First-principles data

| compound | case | method | remark | result |
|---|---|---|---|---|
| low quartz (silicon(IV) oxide) | nitrogen interstitial defect (Nᵢ) | HSE06 | a lower state may be missing; the carriers may be the host's own; a charge may not be stable; the host's gap may be too narrow; this method missed its lab check | transition level ε(3+/2+) measured from the VBM 0.42 eV; transition level ε(3+/2+) measured down from the CBM 7.40 eV |
| pair of Cl-on-S defects facing each other across a suspended 2H-MoS₂ monolayer | - | HSE06 | such values missed their lab check | transition level ε(2+/+) measured from the VBM 0.32 eV; transition level ε(2+/+) measured down from the CBM 1.91 eV; position of the +2/+1 defect transition level relative to E_vac -6.06 eV; transition level ε(+/0) measured from the VBM 1.24 eV; transition level ε(+/0) measured down from the CBM 0.99 eV; position of the +1/0 defect transition level relative to E_vac -5.14 eV |